First-principles data

Calculations on Ba3Bi2TeO9 [P-3c1] with DFT-PBE yield a computed band gap of 2.17 eV.

Calculations on Zn₃As₂ [P4₂/nmc] (geometry: r2SCAN) with PBE0 yield a computed band gap of 1.21 eV. As measured, Zn3As2 (α) has a band gap of 0.93 eV (298 K).